gaseous Zr(NHtBu)(OMe)2 (name: (tert-butylamido)dimethoxozirconium) was studied in ωB97M-V//ωB97X-D3(BJ) (remark: not checked against measurements), where its adiabatic electron affinity equals 0.21 eV.
Within ωB97M-V//ωB97X-D3(BJ), gaseous Co(py) (name: (pyridine)cobalt) (remark: not checked against measurements; a ground state's spin is unsure; spin-contaminated) is found to have an adiabatic electron affinity of 0.61 eV.
Within B2GP-PLYP-D3(BJ)//ωB97X-D3(BJ), gaseous MnH2 (name: manganese dihydride) (remark: this method's mean absolute error is over its lab check's limit; spin-contaminated) is found to have an adiabatic electron affinity of 0.05 eV.
gaseous Cr(CO)4(OH2) (name: aquatetracarbonylchromium) was studied in PBE0-D3(BJ)//ωB97X-D3(BJ) (remark: not checked against measurements), where its adiabatic electron affinity equals 1.29 eV and its anion vertical detachment energy equals 1.86 eV.
Within ωB97M-V//ωB97X-D3(BJ), gaseous MgCp(vinyl) (name: (cyclopentadienyl)(vinyl)magnesium) (remark: not checked against measurements; the ion is at best metastable) is found to have an adiabatic electron affinity of -0.14 eV and an anion vertical detachment energy of 0.37 eV.
gaseous Mo(CO)3 (name: tricarbonylmolybdenum) was studied in PBE0-D3(BJ)//ωB97X-D3(BJ), where its adiabatic electron affinity equals 1.28 eV.
gaseous Sb(tBu)Cl (name: (tert-butyl)chloroantimony) was studied in ωB97M-V//ωB97X-D3(BJ) (remark: not checked against measurements), where its adiabatic electron affinity equals 1.51 eV.
Within ωB97M-V//ωB97X-D3(BJ), gaseous AlMe(hmds) (name: (bis(trimethylsilyl)amido)(methyl)aluminium) (remark: not checked against measurements) is found to have an adiabatic electron affinity of 1.25 eV.
gaseous AlMe2(NC4H8) (name: dimethyl(pyrrolidino)aluminium) was studied in ωB97M-V//ωB97X-D3(BJ) (remark: not checked against measurements; the ion is at best metastable), where its adiabatic electron affinity equals -0.30 eV and its anion vertical detachment energy equals 0.39 eV.
Within PBE0-D3(BJ)//ωB97X-D3(BJ), gaseous CuCl2 (name: copper dichloride) (remark: the double hybrid and the other functionals disagree) is found to have an adiabatic electron affinity of 3.97 eV.